First-principles data

When Ni₂AlAs [Pmn2₁, No. 31] is calculated with DFT (r2SCAN), the density of states at the Fermi energy is 0.327 states/eV per atom.
When PdAg₂(001) [Immm, No. 71] (8.6 Å thick film) is calculated with revPBE, the density of states at the Fermi energy is 0.274 states/eV per atom.
We ran PBE+D4 on a freestanding sheet of SbGaSe₂Te [R3m, No. 160] (2L) and found that its density of states at the Fermi energy is 0.159 states/eV per atom.
We ran DFT (PBEsol) on TaNbC₂(112̄0) [P6̄m2, No. 187] (9.2 Å thick film) and found that its density of states at the Fermi energy is 0.360 states/eV per atom.